DFT results

We ran GGA-PBEsol on ordered Hf0.25Ti0.75O2 (space group Cm) ((001) in-plane biaxial strain of -3.6%, no out-of-plane cell relaxation) (remark: doubtful) and found that its electron effective mass m* is 1.73 mₑ.

When β-SrCN2 (space group R-3m) is calculated with GGA-PBEsol, the electron effective mass m* is 0.58 mₑ.

When InB5N6 (space group Cm) is calculated with mBJ, the electron effective mass m* is 0.70 mₑ.

When Sn3TiS8 (space group R-3m) is calculated with GGA-PBE, the electron effective mass m* is 0.64 mₑ.

We ran r²SCAN+D3(BJ)-ATM on NaLiGa2Se4 (space group C2221) and found that its electron effective mass m* is 0.29 mₑ.

We ran GGA-PBE on Hf3Sn3N8 (space group P-6) (at 10 GPa) and found that its electron effective mass m* is 0.31 mₑ.

When ReW2NbS8 (space group Pmm2) is calculated with GGA-PBEsol, the electron effective mass m* is 0.67 mₑ.

We ran GGA-PBE on Al2InN3 (space group Cc) ((001) in-plane biaxial strain of -2.25%, no out-of-plane cell relaxation) and found that its electron effective mass m* is 0.26 mₑ.

When ordered Hf0.5Ti0.5O2 (space group Pc) is calculated with GGA-PBE (remark: doubtful), the electron effective mass m* is 2.87 mₑ.

When Mg2CdZn3O6 (space group Cm) is calculated with r²SCAN+D3(BJ), the electron effective mass m* is 0.25 mₑ.

When TiSiO4 (space group F-43m) is calculated with GGA-PBE, the electron effective mass m* is 3.82 mₑ.

We ran r²SCAN on BiCoTi (space group F-43m) (in the ZrCoBi lattice) (remark: doubtful) and found that its electron effective mass m* is 1.22 mₑ.